Computed values

Crystal	System	Method	Remark	lg of the substrate-to-substrate uptake rate ratio, Ru(0001) divided by SiO2, T = 150 °C
bare ruthenium(0001) versus amorphous SiO2, OH coverage 4.1 nm⁻²	initial uptake of tricarbonyl(trimethylenemethane)ruthenium after the inhibitor butanal (100 Pa; a full layer wherever it stays), at 10 Pa precursor	transition-state theory on optB88-vdW//r2SCAN+rVV10 (no better than guessing on published processes)	r2SCAN+rVV10 missed its lab check on sticking probabilities; first steps on ideal surfaces, not a film's selectivity; one patch of a glass that a learned potential made; the reference surface relaxed to a lower form; the slab has a lower form; this approach missed its lab check on selectivity; uptake on Ru(0001) may be too high	-4.7